Computed values

| Crystal | Space group | System | Theory | CBM effective mass [m₀] |
|---|---|---|---|---|
| ordered Sc0.375Ga0.625N | I-4m2 | - | r2SCAN | 0.26 |
| As2Se3 | P-3m1 | two-dimensional (2D) nanosheet, layer count 3 | GLLB-SC | 0.11 |
| BaSrSn2F12 | R-3m | - | PBEsol | 0.58 |
| Lu5SbTeO12 | P1 | - | rev-vdW-DF2 | 2.44 |